DFT results

When orthorhombic TiNiSi (Pnma, orthorhombic) is calculated with DFT (r2SCAN), the energy of formation is -0.87 eV per atom.